Cr2AlC MAX phase [P63/mmc]; PET-OMat-S (machine-learned potential); volume 11.1 Å^3/atom